DFT results

KNaHg2Br6 in R-3 by r2SCAN+rVV10 -> hole mass (in the ab plane) 1.7 m_e, hole mass (along c) 10 m_e
monoclinic Cr1 Nb1 O4 in C2/m by r2SCAN+U -> hole mass (along c) 1.9 m_e, hole mass (normal to the bc plane) 7.4 m_e, hole mass (along b) 7.9 m_e
BaLaNiNbO6 in P1 by r2SCAN+U -> hole mass (at 21° from [01−1]) 3.3 m_e, hole mass (at 23° from the normal to the ab plane) 4.4 m_e, hole mass (at 21° from the normal to the bc plane) 5.9 m_e
rhombohedral F7 Ge1 Rb3 in R$\bar{3}$m by r2SCAN -> hole mass (in the ab plane) 8.4 m_e, hole mass (along c) 6.9 m_e